First-principles data

Within r2SCAN molecular dynamics, the recoil ejection of GeCl from the surface of Ge(111) surface with every top-layer atom capped by a single Cl (individual trajectory after a 5.81 eV surface-normal kick toward the vacuum on GeCl as a whole, linked to the slab by 3 Ge–Ge bonds, its Ge located 2.16 Å below the uppermost atom, 1.25 nm² cell at 0 K) is found to have an Ek of GeCl normal to the surface (t = 16.56 fs) of 5.13 eV, an Ek of GeCl normal to the surface (t = 34.95 fs) of 3.57 eV, an Ek of GeCl normal to the surface (t = 56.76 fs) of 2.37 eV, an Ek of GeCl normal to the surface (t = 82.99 fs) of 1.85 eV, an Ek of GeCl normal to the surface (t = 114.25 fs) of 1.50 eV and an Ek of GeCl normal to the surface (t = 145.51 fs) of 1.22 eV.